Simulation summary

Mo (Im-3m), interstitial H, most stable site, H next to 4 Mo by r2SCAN -> closest H-Mo contact 1.84 Å, separation of the hydrogen atom from the closest ideal H-neighboring molybdenum lattice site 1.76 Å